DFT results

Formula, Symmetry, Functional, Remark, Calculated band gap [eV]
C11H16N2O3, P-1, DFT-HSE06, -, 4.16
K2TiW3O12, R-3m, DFT-HSE06, -, 3.90
Zr(BH4)4, P-43m, r2SCAN+rVV10, -, 5.39
C24H18CuN8O2, P-1, DFT-HSE06, -, 2.70
Ba3Bi2WO9, P-3c1, DFT-HSE06, -, 2.76
Sc9Mg3O2, P-3m1, DFT-r2SCAN, -, 0.00
CePu2PN5, I4/mcm, DFT-HSE06, -, 0.59
PdSiSb, P21/c, DFT-HSE06, -, 0.00
C5H3N3, P212121, DFT-HSE06, -, 4.73
Sc5ZrIn4, P4/mmm, DFT-r2SCAN, -, 0.00
ScRh6Ga5, Cmmm, DFT-r2SCAN, -, 0.00
C16H28N2O4, P-1, r2SCAN+rVV10, -, 3.62
Na4SrBr6, Cmcm, DFT-HSE06, -, 5.41
Rb2NaTi3F12, P21/m, r2SCAN+U, -, 2.03
Ca3Ni6Sb4As2, Immm, DFT-HSE06, -, 0.00
C8H8HoNO9, P-1, DFT-HSE06, 4f levels left out, 3.84
Sc5Zr5Ge6, Amm2, DFT-r2SCAN, -, 0.00
BaZnSbF7, P21/c, DFT-HSE06, -, 5.90
NaVO2(IO3)2·H2O, P21, DFT-HSE06, -, 4.41
LaPtIn4, Cmcm, DFT-r2SCAN, -, 0.00
Sc2SnSe4, Fd-3m, DFT-HSE06, -, 1.14
Cs3Y2PuSe6, C2/m, DFT-HSE06, -, 2.17
K3InPu2S6, C2/m, r2SCAN+rVV10, -, 0.89
MgSb2Se4, C2/m, DFT-HSE06, -, 1.27
LiCeSnBr6, P-31c, DFT-HSE06, -, 3.54
BaSrZr2O6, Cmmm, DFT-HSE06, -, 4.69
Rb2AgICl4, C2/c, r2SCAN+rVV10, -, 2.48
Ho3Os4Ge13, Pm-3n, DFT-r2SCAN, 4f levels left out, 0.00
Ca3Zr3WN8, R-3m, DFT-HSE06, -, 1.33
Ca2InRuO6, P21/c, DFT-HSE06, -, 2.48
CH5FO4PSc, P212121, DFT-HSE06, -, 7.02
TlBi3O4Cl2, Amm2, DFT-HSE06, -, 2.40